crystal; theory; remark; ΔEel for the reaction [eV]; reaction free energy at 200 °C with each gas at 1 bar [eV]; reaction free energy at 300 °C with each gas at 1 bar [eV]; reaction free energy at 400 °C with each gas at 1 bar [eV]
reaction Mo((CH3)3CN)2(N(CH3)2)2(g) + 3 CH3CH(CH3)OH(g) → Mo(s) + 3 CH3C(CH3)O(g) + 4 CH3NCH2(g) + 4 CH4(g); rev-vdW-DF2; this method missed its lab check, putting depositions too far uphill; 4.11; -1.96; -3.06; -4.16